Simulation summary

compound & system & functional & remark & lowest unoccupied orbital energy ε_LUMO of the slab relative to E_vac (post-step, any volatile product removed) [eV] \\
\hline
Si(100)-2×1 with the dangling bond of every dimer atom saturated by one F & etch step (*Si)2(*SiF)Si• + CH3Cl(g) → (*Si)2(*SiF)SiCl + CH3(g) (the dangling bond taking Cl from CH3Cl), cell area 1.18 nm² & r2SCAN+rVV10 & its k-points omit Γ, so the gap may be too wide & -5.24 \\